Computed values

r2SCAN run on yttrium indium oxide (YInO3) (R-3c, No. 167) finished: dE_g/dP = 38.1 meV/GPa, calculated derivative of the band gap with respect to ln V = -5.70 eV, calculated hydrostatic deformation potential of the lowest direct gap (dE/d ln V) = -5.14 eV, hydrostatic bulk modulus = 149 GPa
r2SCAN run on Na2UO9P2 (Pna21, No. 33) finished: mh* along c = 1.6 mₑ, hole eff. mass (a direction) = 2.6 mₑ, b-axis hole effective mass = 26 mₑ
r2SCAN run on In2ZrLa (Pmmm, No. 47) finished: shortest In–In bond length = 3.04 Å, minimum zirconium–indium bond distance d_min = 3.15 Å, shortest La–La bond length = 3.28 Å
HSE06 run on RbHoS2 (R-3m) (remark: 4f levels left out) finished: calculated Eg^dir = 3.97 eV
r2SCAN run on Y2Fe3Ga9 (Cmcm) finished: Ga 4p orbital occupancy per atom = 2.2, barycentre of the filled part of the Ga 4p band referenced to the Fermi energy = -3.71 eV
HSE06 run on Sr2Al2Si3 (C2/m) finished: calculated band gap = 0.00 eV
r2SCAN run on ordered Sr0.5Ca1.5CuO3 (Cm, No. 8) finished: electron effective mass along the b axis = 0.88 mₑ, electron effective mass me* at 4° from a = 3.8 mₑ
r2SCAN run on ZnY3Ge2 (Pnma, No. 62) finished: Vzz at the Zn nucleus = -1.08 ×10²¹ V/m², EFG asymmetry parameter η at the Zn site = 0.93, size of the Zn NMR quadrupolar coupling CQ = 3.18 MHz, position of the highest-frequency peak in the zinc NQR spectrum = 0.851 MHz
r2SCAN run on NiY8Se4S3 (R-3m, No. 166) finished: minimum yttrium–nickel bond distance d_min = 2.66 Å, minimum yttrium–sulfur bond distance d_min = 2.77 Å, minimum yttrium–selenium bond distance d_min = 2.89 Å
r2SCAN run on Ti2MnCo3 (Cmmm) finished: optical absorption per unit volume of a small spherical particle in water between 400 and 700 nm = 7.4 μm²/μm³, optical absorption per unit volume of a small spherical particle in water between 700 and 1350 nm = 4.0 μm²/μm³
r2SCAN run on Nb4BBi2 (I4/m, No. 87) finished: elastic modulus c11 = 174 GPa, elastic modulus c12 = 49.1 GPa, elastic modulus c13 = 79.8 GPa, elastic modulus c33 = 276 GPa, elastic modulus c44 = 74.1 GPa, elastic modulus c66 = 64.2 GPa
r2SCAN run on CoRhIr4 (Cmc21) finished: shortest Ir–Ir bond length = 2.64 Å, minimum cobalt–iridium bond distance d_min = 2.66 Å, minimum cobalt–rhodium bond distance d_min = 2.66 Å
r2SCAN run on Ag3RhMg4 (P4/mmm, No. 123) finished: avg. Bader vol. (Mg) = 6.0 Å³, avg. Bader vol. (Rh) = 27.6 Å³, avg. Bader vol. (Ag) = 28.5 Å³
r2SCAN run on Al3Cu2Mg2 (C2/m, No. 12) finished: calculated band gap = 0.00 eV
r2SCAN run on Au2EuSi2 (I4/mmm, No. 139) finished: mean atoms-in-molecules (AIM) charge on Eu = 1.42 e, mean atoms-in-molecules (AIM) charge on Au = -0.85 e, mean atoms-in-molecules (AIM) charge on Si = 0.14 e
r²SCAN+rVV10 run on NiV2Te5 (Cmcm) finished: minimum nickel–tellurium bond distance d_min = 2.46 Å, minimum vanadium–tellurium bond distance d_min = 2.67 Å